formula	space group	system	theory	remark	result
tetragonal strontium titanium trioxide	I4/mcm	osmium substituting for titanium, charge +3, spin 1/2, about C1 symmetry	DD-PBE0 on HSE06 geometries	some of the distortion may be the host's own	net spin on all the O atoms 0.40 electrons; net spin on all the Os atoms 0.58 electrons; net spin on all the Sr atoms 0.01 electrons; net spin on all the Ti atoms 0.01 electrons
monoclinic zirconium(IV) oxide	P2₁/c	vanadium substituting for zirconium, charge +2, spin 1/2, about C1 symmetry	DD-PBE0 on HSE06 geometries	a lower, rearranged state exists	net spin on all the O atoms 1.05 electrons; net spin on all the V atoms -0.02 electrons; net spin on all the Zr atoms -0.03 electrons
zincite (zinc monoxide)	-	vanadium substituting for zinc, charge +1, spin 1, about C3v symmetry	hybrid DFT (HSE06)	-	net spin on all the O atoms 0.12 electrons; net spin on all the V atoms 1.85 electrons; net spin on all the Zn atoms 0.03 electrons
rutile TiO2	P42/mnm	vanadium (V, which isn't a vacancy) on Ti's site, charge -1, spin 1, about D2h symmetry	hybrid DFT (HSE06)	-	net spin on all the O atoms 0.09 electrons; net spin on all the Ti atoms 0.11 electrons; net spin on all the V atoms 1.80 electrons
quartz (silicon(IV) oxide)	P3₂21	sulfur substituting for oxygen next to tin substituting for silicon, charge +3, spin 1/2, about C1 symmetry	hybrid DFT (HSE06)	-	net spin on all the O atoms 0.36 electrons; net spin on all the S atoms 0.64 electrons; net spin on all the Si atoms 0.00 electrons; net spin on all the Sn atoms 0.00 electrons